Calculated properties

compound & symmetry & case & theory & result \\
\hline
lead zirconium niobium oxide Pb$_{2}$ZrNbO$_{6}$ & P4/mmm, no. 123 & uniaxial strain ∥ [001]: -1.5% & DFT (PBE) & density of states within about 0.2 eV of the Fermi level 0.369 states/eV per atom; uniaxial stress, positive in tension -3.773 GPa \\
yttrium scandium indium nitride YSc$_{2}$In$_{2}$N$_{5}$ & R3m, no. 160 & uniaxial strain ∥ [11$\bar{2}$0]: -0.75% & PET-OMAD-S (machine-learned potential) & energy relative to the unstrained cell 0.639 meV/atom; uniaxial stress, positive in tension -2.198 GPa \\